crystal & symmetry & case & theory & remark & ¹⁴N NQCC [MHz] & ∫(ρ↑ − ρ↓) dV over the atom's Voronoi cell [electrons] \\
\hline
wurtzite gallium(III) nitride & #186 & Li at the Ga position paired with P at the N position, charge +1, spin 1/2, about C1 symmetry, nucleus: N with 1 Li at 1.88 Å and 3 Ga at 1.89 to 1.91 Å, 2.94 Å from the atom with the most spin, mean of 2 alike & r2SCAN on HSE06 geometries & this charge is never the stable one & -1.66 & 0.090 \\